Computed values

According to HSE06, a freestanding sheet of SnTiTeS$_3$ (at the lattice parameters of ZrSnTeS$_3$) (remark: doubtful) has a workfunction of 5.89 eV.
According to PBEsol, V$_2$ZnMg$_3$O$_8$ (R$\bar{3}$m, No. 166) (-1.2% strain applied along the [0001] axis) has a largest atomic spin magnetic moment of 0.961 Bohr magnetons, an elastic strain energy of 1.078 meV atom⁻¹ and a uniaxial stress (tension positive) of -2.535 GPa.
According to PBEsol, CoRuBi$_2$O$_6$ (C2/m, No. 12) has a volume per atom of 11.7 Å³/atom.
According to EAM (force field), CuNiCo (P3m1, No. 156) (under an applied pressure of 12 GPa) has a volume per atom of 10.6 Å³/atom.